the study of adsorption in HSE06 (starting from r2SCAN's structures) predicts that a (10-11)-oriented surface of rhombohedral Al3MoTm2 (R-3m, #166) has an E_ads of OH (HSE06) of -1.84 eV, a chlorine adsorption energy calculated with the HSE06 hybrid functional of -2.33 eV and a HSE06 adsorption energy difference E_ads(Cl) − E_ads(OH) of -0.492 eV.

r2SCAN meta-GGA gives LiGdO2 (Pnma) a heat of formation of -3.1 eV per atom.

r2SCAN meta-GGA predicts that Hf3Zr2Si4 (P21/c) has a net magnetization of 0.0 Bohr magnetons per atom.

r2SCANh predicts that monoclinic Lu12NbO28Sb3 (C2/m, #12) has a heat of formation of -3.3 eV per atom.